Within DFT (r2SCAN), rock-salt ScAs [Fm-3m] is found to have a B0 of 91 GPa.